LAK predicts that C replacing O in the TiN(001) / a-ZrO2 / TiN(001) stack with 5.2 O atoms per nm² in excess (interface 1, 1.0 Å from the electrode's outermost plane, site bonded to 1 Ti and 2 Zr, 8.6×10¹³ /cm²) (remark: one site in one model; the defect moves or rebonds away from this site; includes another atom's leaving its site) has a number of Bader electrons that the electrode gains from the defect of 0.21 and a Bader charge of the C atom of -0.59 e.

r²SCAN predicts that interstitial chlorine in a stack of a-HfO2 and a-SiO2 between (001)-oriented TiN electrodes, enriched by 1.7 O atoms per nm² (2.3 Å from the electrode's outer plane at interface 1 (with the amorphous HfO2), 8.6×10¹³ per cm²) (remark: one site in one model; the defect moves or rebonds away from this site) has a number of Bader electrons that the electrode gains from the defect of -0.49, a length of the Cl atom's shortest bond, to Ti of 2.440 Å and a Bader charge of the Cl atom of -0.73 e.

r²SCAN gives interstitial Cl in a stack of monoclinic HfO2(001) between Ti3AlC(001) electrodes (1.9 Å from the electrode's outer plane at interface 1, 7.5×10¹³ per cm²) (remark: one site in one model) a number of Bader electrons that the electrode gains from the defect of -0.64, a length of the Cl atom's shortest bond, to Al of 2.250 Å and a Bader charge of the Cl atom of -0.92 e.